| Formula | System | Functional | Remark | Result |
|---|---|---|---|---|
| HCl adsorbed on α-cristobalite SiO2(101) with 4.9 Cl per nm² | molecularly adsorbed at 0.61 per nm² | r2SCAN+rVV10 | - | shortest H-bond donated by the adsorbate (Cl–H···Cl, H···acceptor distance) 2.42 Å; largest-magnitude change in Cl-H bond length on adsorption (signed) 0.008 Å |
| adsorption system of HCl on hydroxylated Al2O3(0001) (α phase), 15.3 bridging OH nm^-2 | molecularly adsorbed at 0.73 per nm² | r2SCAN+rVV10 | at best metastable, as a reacted form is lower in r2SCAN+rVV10 | shortest donor-H-to-acceptor distance in Cl-H···O hydrogen bonds from the adsorbate 1.51 Å; largest-magnitude change in Cl-H bond length on adsorption (signed) 0.103 Å |
| MeSH adsorbed on β-Si3N4(0001) with 6.0 F and 6.0 NH per nm² | molecularly adsorbed at 0.67 per nm² | r2SCAN+rVV10 | - | d_min(H···S) for N-H···S hydrogen bonds donated by the surface 2.66 Å; largest-magnitude change in S-C bond length on adsorption (signed) 0.002 Å; largest-magnitude change in S-H bond length on adsorption (signed) 0.002 Å; largest-magnitude change in C-H bond length on adsorption (signed) 0.001 Å |